Calculated properties

Ba2ScBiO6 (R-3, rhombohedral) | optPBE-vdW | atomic volume 15.2 A^3/atom
Ir4Ni2AlIn5 (I4/mmm) | r²SCAN | volumetric mass density 13.11 g/cm^3 | ⟨d_NN⟩ 2.699 Å | a 4.336 Å | c-axis lattice parameter 20.04 Å | Ir-site bond length averaged over the 14 nearest neighbours 2.922 Å
Cu4Si (I-42m, tetragonal) | r²SCAN+D3(BJ) | DOS near E_F (about ±0.2 eV) 0.152 states/eV per atom
VMo (Pm-3m, cubic) | PBEsol | atomic volume 14.0 A^3/atom
Ni5GeSn (P4/mmm, tetragonal) | PET-OMat-S (machine-learned potential) (remark: without LO-TO splitting) | highest-frequency Γ mode without LO–TO splitting 277 1/cm
Cs3TaS2Se2 (Fmm2, orthorhombic), +2% biaxial strain in the (001) plane, other dimensions held | PBEsol | softest optical mode frequency at q = 0 (negative if unstable) 32.53 1/cm
Cu3TiS2Te2 (Cmm2) | PET-OMAD-S (machine-learned potential) (remark: without LO-TO splitting) | highest-frequency Γ mode without LO–TO splitting 408 1/cm
NaTaF6 (Fm-3m, cubic) | HSE06 | calculated band gap 8.60 eV
Al2AsSb (Pmn21), at 4.5 GPa | r²SCAN | softest optical mode frequency at q = 0 (negative if unstable) 42.24 1/cm | mean κ_lat (T = 300 K) 31.93 W/(m K) | mean phonon thermal conductivity κ_ph at 300 K, excluding phonon-isotope scattering 32.44 W/(m K)
PtAl4Ga (P4/mmm, tetragonal) | HSE06 | calculated band gap 0.00 eV
W3Mo3Pt2 (P-4m2, tetragonal) | r²SCAN+SOC | DOS near E_F (about ±0.2 eV) 0.750 states/eV per atom
HgSb2 (P-3m1, trigonal) | AM05 | DOS near E_F (about ±0.4 eV) 0.359 states/eV per atom